rev-vdW-DF2 run on β-Si3N4(0001) with 6.0 NH2 and 6.0 NH per nm², band of the scissor of NH2 bonded to Si (7 modes per cell) at the reacting site before the step N-H* + MoCl5 → N-MoCl4* + HCl, 1.5 nm² cell (remark: not checked against measurements) finished: per-cell infrared absorption intensity for light polarized normal to the surface = 200 km/mol
r2SCAN-D4//ωB97X-D3(BJ) run on gaseous Ru(OAc)⁺, triplet, cation of: (acetato)ruthenium (remark: the singlet is spin-contaminated, so the true gap is probably about twice this) finished: triplet-to-singlet electronic energy change = 0.32 eV
LAK run on interstitial H in a stack of amorphous SiO2 between Mo(110) electrodes with 1.8 more O per nm², 1.0 Å from the electrode's outer plane at interface 1, 8.9×10¹³ per cm² (remark: one site in one model; only its sign was checked against measurements) finished: electron barrier shift (positive for an increase in effective work function) = 0.03 eV
r2SCAN+rVV10 run on fluorine-covered α-cristobalite SiO2(101) at 4.9 F atoms/nm², etch step (*O)SiF3 + HCl(g) → *OH + SiClF3(g) (HCl breaking the last Si-O back bond; once the site has reacted with 2 HF), 1.63 nm² slab model (remark: this method missed its lab check on barriers) finished: activation barrier relative to the adsorbed reactants = 1.37 eV, barrier height relative to the separated reactants = 1.08 eV, ΔE‡_rev (adsorbed products → TS) = 1.04 eV, effective barrier (largest energy rise from an earlier to a later state along the pathway, including desorption) = 1.37 eV